DFT results

Within r2SCAN, cubic ordered Cs$_{0.5}$Rb$_{0.5}$PaTe$_{3}$ (Fm-3m, no. 225) is found to have a volume of 42 Å³/atom.
Within r2SCAN+rVV10, orthorhombic InSbO$_{3}$ (Pna2$_{1}$, no. 33) is found to have a density of 6.56 g/cm³, an E$_{hull}$ (compound itself excluded from the hull) of 46 meV per atom and a cohesion energy of 4.43 eV/atom.
Within r2SCAN+rVV10, triclinic Cu$_{4}$Bi$_{2}$O (P-1, no. 2) is found to have a volume of 18 Å³/atom.
Within r2SCANh, monoclinic BaCa$_{2}$LaMnFeNb$_{2}$O$_{12}$ (Cc, no. 9) is found to have a theoretical bandgap energy of 1.8 eV.
Within r2SCAN+rVV10, rhombohedral Ba$_{2}$Ag$_{2}$PbBi$_{2}$Mg$_{2}$Te$_{6}$ (R-3m, no. 166) is found to have a volume of 34 Å³/atom.
Within PBEsol, tetragonal VNiRh$_{4}$Ga$_{2}$ (P4/mmm, no. 123) is found to have a bulk modulus B of 234 GPa.
tetragonal Co$_{4}$B$_{2}$H (I-42m, no. 121) (double counting: fixed, kelvin: 600) was studied in PBEsol+DMFT at 600 K with a fixed double counting, paramagnetic, where its paramagnetic DMFT band gap equals 0.0 eV, its mass renormalisation factor within DMFT equals 1.70, its linear specific-heat coefficient γ (DMFT, per f.u.) equals 40.7 mJ/(mol K²), its largest long-time local moment (z component, paramagnetic DMFT) equals 0.40 μ_B and its largest equal-time local moment along one axis in DMFT equals 1.47 μ_B.
clinopyroxene MgGeO$_{3}$ was studied in r2SCAN, where its high-frequency dielectric constant ε$_{∞}$ (r2SCAN) equals 3.17.
Within r2SCAN, hexagonal Cr$_{2}$GaC (P6$_{3}$/mmc, no. 194) is found to have a volume of 12 Å³/atom.
Within HSE06, tetragonal CaAg$_{2}$S$_{2}$ (I4$_{1}$/amd, no. 141) is found to have a theoretical bandgap energy of 2.6 eV.
triclinic Mg$_{3}$SiPN$_{5}$ (P1, no. 1) was studied in r2SCAN+rVV10, where its density equals 3.15 g/cm³, its E$_{hull}$ (compound itself excluded from the hull) equals 25 meV per atom and its cohesion energy equals 5.03 eV/atom.
Within r2SCAN, trigonal Mg$_{6}$Ti$_{8}$N$_{7}$ (P-31m, no. 162) is found to have a volume of 13 Å³/atom.
Within HSEsol, cubic Be$_{4}$Ge$_{5}$Sb$_{6}$Te (F-43m, no. 216) is found to have a theoretical bandgap energy of 0.3 eV.
Within r2SCAN, triclinic YMo$_{2}$N$_{5}$ (P-1, no. 2) is found to have a volume of 12 Å³/atom.
orthorhombic YMgCH (Pnma, no. 62) was studied in r2SCAN+rVV10, where its density equals 4.03 g/cm³, its cohesion energy equals 4.22 eV/atom and its DOS at E$_{F}$ equals 0.009 per eV per atom.
In experiments on TiO2 (P42/mnm), the bulk modulus is 217.1 GPa (rutile, adiabatic). rutile TiO2 (P42/mnm) was studied in r2SCAN+U, where its bulk modulus B equals 235 GPa.